formula  space group  functional  mean Bader basin volume (Hf) [Å³]  mean Bader basin volume (Zr) [Å³]  mean Bader basin volume (Co) [Å³]
Co$_2$Zr$_4$Hf$_3$  C2/m, no. 12  r²SCAN  19.4  21.6  20.2